First-principles data

formula & space group & theory & result & measured \\
\hline
TlRbCs2O3 & C2/m & r2SCAN+rVV10 & electron density of states mass 0.49 m_e; effective density of conduction states at 300 K 8.7e+18 per cm³; distance to the next conduction band 1.40 eV; hole mass 4.7 m_e; hole density of states mass 10 m_e; effective density of valence states at 300 K 8.1e+20 per cm³ & - \\
Hg6TlSe4Br5 & I4/m & r2SCAN+rVV10 & electron density of states mass 0.39 m_e; effective density of conduction states at 300 K 6e+18 per cm³; distance to the next conduction band 0.33 eV; hole mass 1.4 m_e; hole density of states mass 2.1 m_e; effective density of valence states at 300 K 7.7e+19 per cm³ & - \\
GaTe & R3m & r2SCAN+rVV10 & electron density of states mass 0.63 m_e; effective density of conduction states at 300 K 1.3e+19 per cm³; distance to the next conduction band 0.77 eV; hole mass 0.28 m_e; hole density of states mass 0.44 m_e; effective density of valence states at 300 K 7.4e+18 per cm³ & GaTe (monoclinic, C2/m): hole mass 1.34 m_e \\
K2MoO3(C2O4)·H2O & P21/c & r2SCAN+U+rVV10 & electron density of states mass 11 m_e; effective density of conduction states at 300 K 8.8e+20 per cm³; distance to the next conduction band 0.00 eV; hole mass 34 m_e; hole density of states mass 19 m_e; effective density of valence states at 300 K 2e+21 per cm³ & - \\
IrAsSe & Pca21 & r2SCAN meta-GGA & electron density of states mass 0.72 m_e; effective density of conduction states at 300 K 1.5e+19 per cm³; distance to the next conduction band 0.56 eV; hole mass 0.59 m_e; hole density of states mass 2.4 m_e; effective density of valence states at 300 K 9.3e+19 per cm³ & - \\
AmCsPS4 & P2_1/m & r2SCAN+rVV10 & electron density of states mass 0.49 m_e; effective density of conduction states at 300 K 8.7e+18 per cm³; distance to the next conduction band of its spin 0.37 eV; distance to the conduction bottom of the other spin 0.03 eV; hole mass 5.3 m_e; hole density of states mass 5.8 m_e & - \\
Tl5ICl4 & C2/m & r2SCAN+rVV10 & electron density of states mass 0.52 m_e; effective density of conduction states at 300 K 9.4e+18 per cm³; distance to the next conduction band 1.13 eV; hole mass 0.51 m_e; hole density of states mass 0.86 m_e; effective density of valence states at 300 K 2e+19 per cm³ & - \\
Na2BeBr4 & Pnma & r2SCAN+rVV10 & electron density of states mass 0.35 m_e; effective density of conduction states at 300 K 5.2e+18 per cm³; distance to the next conduction band 0.88 eV; hole mass 3.7 m_e; hole density of states mass 3.3 m_e; effective density of valence states at 300 K 1.5e+20 per cm³ & - \\
C18H16N4O2S & P1 & r2SCAN+rVV10 & electron density of states mass 9.1 m_e; effective density of conduction states at 300 K 6.9e+20 per cm³; distance to the next conduction band 0.79 eV; hole mass 4.5 m_e; hole density of states mass 6.2 m_e; effective density of valence states at 300 K 3.9e+20 per cm³ & - \\
NiCdF4 & Cmmm & r2SCAN+U & electron density of states mass 0.49 m_e; effective density of conduction states at 300 K 8.6e+18 per cm³; distance to the next conduction band of its spin 1.25 eV; hole mass 1.9 m_e; hole density of states mass 1.9 m_e; effective density of valence states at 300 K 6.7e+19 per cm³ & - \\
SrScO(BO3) & Pnma & r2SCAN meta-GGA & electron density of states mass 3.3 m_e; effective density of conduction states at 300 K 1.5e+20 per cm³; distance to the next conduction band 0.00 eV; hole mass 2.4 m_e; hole density of states mass 2.8 m_e; effective density of valence states at 300 K 1.2e+20 per cm³ & - \\
Cu2WTe4 & I-42m & r2SCAN+rVV10 & electron density of states mass 1.5 m_e; effective density of conduction states at 300 K 4.5e+19 per cm³; distance to the next conduction band 0.03 eV; hole mass 0.66 m_e; hole density of states mass 2.3 m_e; effective density of valence states at 300 K 9e+19 per cm³ & - \\
RbBrCl4 & P-1 & r2SCAN+rVV10 & electron density of states mass 4.1 m_e; effective density of conduction states at 300 K 2.1e+20 per cm³; distance to the next conduction band 0.28 eV; hole mass 7.8 m_e; hole density of states mass 11 m_e; effective density of valence states at 300 K 9.4e+20 per cm³ & - \\
InGa4Te7 & Pmn21 & r2SCAN+rVV10 & electron density of states mass 1.9 m_e; effective density of conduction states at 300 K 6.6e+19 per cm³; distance to the next conduction band of its spin 0.00 eV; hole mass 2.2 m_e; hole density of states mass 2.9 m_e; effective density of valence states at 300 K 1.2e+20 per cm³ & - \\
ZrNa2Br6 & R-3 & r2SCAN+rVV10 & electron density of states mass 9.3 m_e; effective density of conduction states at 300 K 7.1e+20 per cm³; distance to the next conduction band 0.01 eV; hole mass 1.2 m_e; hole density of states mass 1.5 m_e; effective density of valence states at 300 K 4.8e+19 per cm³ & - \\
Cs2SrSnBr6 & P4/mmm & r2SCAN+rVV10 & electron density of states mass 1.4 m_e; effective density of conduction states at 300 K 4e+19 per cm³; distance to the next conduction band 0.00 eV; hole mass 0.17 m_e; hole density of states mass 0.24 m_e; effective density of valence states at 300 K 3e+18 per cm³ & - \\
double perovskite InCa2SbO6 & - & r2SCAN meta-GGA & electron density of states mass 0.42 m_e; effective density of conduction states at 300 K 6.8e+18 per cm³; distance to the next conduction band 2.31 eV; hole mass 5.5 m_e; hole density of states mass 7.5 m_e; effective density of valence states at 300 K 5.2e+20 per cm³ & - \\
AlCuCsF6 & Imma & r2SCAN meta-GGA & electron density of states mass 16 m_e; effective density of conduction states at 300 K 1.6e+21 per cm³; distance to the next conduction band of its spin 3.72 eV; hole density of states mass 29 m_e; effective density of valence states at 300 K 3.9e+21 per cm³; distance to the next valence band of its spin 0.71 eV & - \\
RhPb4Sb3O13 & R3m & r2SCAN meta-GGA & electron density of states mass 0.32 m_e; effective density of conduction states at 300 K 4.5e+18 per cm³; distance to the next conduction band 1.74 eV; hole mass 1.9 m_e; hole density of states mass 3.5 m_e; effective density of valence states at 300 K 1.7e+20 per cm³ & - \\
LiGeBr3 & R3c & r2SCAN+rVV10 & electron density of states mass 4.7 m_e; effective density of conduction states at 300 K 2.5e+20 per cm³; distance to the next conduction band 0.00 eV; hole mass 0.77 m_e; hole density of states mass 0.74 m_e; effective density of valence states at 300 K 1.6e+19 per cm³ & - \\
Li6NBr3 & Ibca & r2SCAN meta-GGA & electron density of states mass 0.40 m_e; effective density of conduction states at 300 K 6.3e+18 per cm³; distance to the next conduction band 0.19 eV; hole mass 23 m_e; hole density of states mass 15 m_e; effective density of valence states at 300 K 1.4e+21 per cm³ & - \\
PuAcNa2O6 & P2_1/c & r2SCAN meta-GGA & electron density of states mass 11 m_e; effective density of conduction states at 300 K 8.8e+20 per cm³; distance to the next conduction band of its spin 0.00 eV; hole mass 6.6 m_e; hole density of states mass 9.6 m_e; effective density of valence states at 300 K 7.4e+20 per cm³ & - \\
CoRaF6 & C2/m & r2SCAN+U & electron density of states mass 28 m_e; effective density of conduction states at 300 K 3.6e+21 per cm³; distance to the next conduction band of its spin 0.41 eV; hole mass 11 m_e; hole density of states mass 8.0 m_e; effective density of valence states at 300 K 5.7e+20 per cm³ & - \\
NiTl2As2O6 & P-1 & r2SCAN+U+rVV10 & electron density of states mass 19 m_e; effective density of conduction states at 300 K 2.1e+21 per cm³; distance to the next conduction band of its spin 0.54 eV; hole mass 2.5 m_e; hole density of states mass 5.1 m_e; effective density of valence states at 300 K 2.9e+20 per cm³ & - \\